crystal & case & functional & remark & integrated IR absorption intensity per cell, polarised along the surface normal [km/mol] \\
\hline
(10-10) surface of α-quartz SiO$_2$ bearing 7.6 vicinal silanols per nm² & band of the Si-O stretch of OH bonded to Si (one mode per cell) at the reacting site before the step O-H* + SiMe3(NMe2) → O-SiMe3* + HNMe2, cell area 1.3 nm² & r²SCAN+rVV10 & not checked against measurements; less sure, as it couples to atoms that were held & 47 \\
2×1-reconstructed (100) face of silicon with one hydrogen atom chemisorbed on every dimer atom & band of the rock of CH3 bonded to C (mixed with the skeletal bend at Mo bonded to three N and Si; skeletal bend at C bonded to three C and N; the 4th highest in wavenumber of 5 such; one mode per cell) at the reacting site after the step Si-H* + Mo(NtBu)2(NMe2)2 → Si-Mo(NtBu)2(NMe2)* + HNMe2, cell area 1.2 nm² & r²SCAN+rVV10 & not checked against measurements; the product may have lower forms & 0.0 \\
bare β-Si3N4(0001) & band of the rock of CH3 bonded to N (mixed with the rock of CH3 bonded to C; the 3rd highest in wavenumber of 3 such; 2 modes per cell) at the reacting site after the step Hf(NEtMe)4 → Hf(NEtMe)3* + NEtMe*, 1.5 nm² cell & rev-vdW-DF2 & not checked against measurements; the product may have lower forms & 1.0 \\
bare Ir(111) & band of the symmetric Ir-C stretch of CH bonded to two C and Ir (one mode per cell) at the reacting site after the step RuCp2 → Ru(C5H5)* + C5H5*, 1.0 nm² cell & PBEsol & not checked against measurements; the product may have lower forms & 0.6 \\